The (10-10) surface of TiVInC [P63mc] (13.2 Å film) was studied in DFT (PBEsol), where its work function equals 3.78 eV.
The point defect Li(Ag) (next to 3 In and 6 Sr) in SrAgIn [P31m, no. 157] (on 1 of 9 sublattice sites) was studied in DFT (r2SCAN), where its density of states within about 0.4 eV of the Fermi level equals 0.560 states/eV per atom.
Within HISS, the (010) V₅Co surface [Cmmm, no. 65] (d_slab = 6.1 Å) (remark: doubtful: it includes the strain energy of another functional's geometry) is found to have a surface energy of 3.45 J/m².
Pd₇InSb₂As₂ [C2/m, no. 12] was studied in r2SCAN+D3(BJ)-ATM, where its volume equals 19.1 Å³ per atom.
the (11-20) PtPdSi₄ surface [R-3m, no. 166] (d_slab = 6.1 Å) was studied in DFT (r2SCAN), where its work function equals 5.06 eV.
Within vdW-DF2, a 2D sheet of indium monotelluride [R-3m, no. 166] (1 ML) is found to have an electron affinity of 4.99 eV.
the (10-11) Ti₂Au₂C surface [R-3m, no. 166] (d_slab = 10.5 Å) was studied in mBEEF, where its work function equals 3.87 eV.
Within DFT (PBEsol), the (110) SrCaAg surface [C2/m, no. 12] (d_slab = 4.0 Å) is found to have a density of states within about 0.2 eV of the Fermi level of 0.900 states/eV per atom.
the (100) BaAg₂Al₂ surface [I4/mmm, no. 139] (d_slab = 4.4 Å) was studied in DFT (r2SCAN), where its surface energy equals 0.81 J/m².
Within DFT (PBEsol), Fe₅Pt₄Pd [P4/mmm, no. 123] is found to have a volume of 13.4 Å³ per atom.
Within hybrid DFT (HSE06), the point defect Ni(Pt) in CoPtGe₄ [R-3m, no. 166] (on 1 of 4 sublattice sites) (remark: doubtful: it includes the strain energy of another functional's geometry) is found to have a substitution energy of 0.70 eV.
The point defect Mo(Ti) (q = 0) in HfTiMo₂N₂ [Pm, no. 6] (24-atom supercell) was studied in HISS (remark: doubtful: the average over energy may be far from the value at the Fermi level itself, and can even change the other way), where its density of states within about 0.4 eV of the Fermi level equals 0.338 states/eV per atom.
Within DFT (r2SCAN), NaLa2TlSe3S [Pm] is found to have a volume of 30.1 Å³ per atom.
The point defect Sn(Si) in a sheet of silicon ditelluride (on 1 of 8 sublattice sites) was studied in hybrid DFT (HSE06) (remark: doubtful), where its electron affinity equals 3.70 eV.
Within hybrid DFT (HSE06), SrPdSn [P-62m, no. 189] is found to have a calculated band gap of 0.00 eV.
Within DFT (PBEsol), the point defect As(Sb) in In₃AlP₃Sb [Pm, no. 6] (on 1 of 4 sublattice sites) is found to have a calculated gap between filled and empty levels of 0.089 eV.
Within r2SCAN+D3(BJ)-ATM, a sheet of V2Pt3S3Se7 [Cm] (2 layers) is found to have a net moment of 0.13 μB per atom.
CoPt₄ [R-3m, no. 166] was studied in DFT (r2SCAN), where its net moment equals 0.58 μB per atom.
Ag₂CuIn₄ [C2/m, no. 12] was studied in DFT (PBEsol), where its density of states within about 0.2 eV of the Fermi level equals 0.370 states/eV per atom.
Within hybrid DFT (HSE06), the point defect Bi(Sc) (q = 0) (next to 1 As, 2 Bi and 3 Sb) in Sc₄AsSb₂Bi [P2/m, no. 10] (32-atom supercell) is found to have a density of states within about 0.4 eV of the Fermi level of 0.125 states/eV per atom.
Within DFT (PBEsol), the point defect Ag(Ti) in TiTaAl₄ [Cmcm, no. 63] (on 1 of 6 sublattice sites) is found to have a density of states within about 0.4 eV of the Fermi level of 0.436 states/eV per atom.
Within optB86b-vdW, LaCuGa [P-62m] (remark: doubtful: it includes the strain energy of another functional's geometry) is found to have an energy of formation of -0.45 eV per atom.
The point defect Fe(Pd) (q = 0) in FeCo₂PdNi₄ [P-4m2, no. 115] (32-atom cell, μ_i = μ_i(pure element)) was studied in r2SCAN+rVV10 (remark: doubtful: it includes the strain energy of another functional's geometry), where its defect formation energy equals 0.02 eV.
Within DFT (r2SCAN), Ca₂ZrSnP₄ [P2/m, no. 10] is found to have an energy of formation of -0.98 eV per atom.